First-principles data

Compound & Space group & Case & Theory & Remark & DOS within ~0.4 eV of E$_F$ [states/eV per atom] \\
\hline
YHfZn2 & P4/mmm & Cd substituting for Zn, 1 in 16 & r2SCAN+rVV10 & - & 0.621 \\
Ag & Fm-3m & In substituting for Ag, 1 in 27 & rVV10 & doubtful & 0.316 \\
PtRu$_2$Nb & P4/mmm, #123 & - & MS-B86bl & - & 0.729 \\
TiNiC & P-62m & Si substituting for C (next to 3 Ni and 6 Ti), 1 in 9 & DFT (r2SCAN) & - & 0.491 \\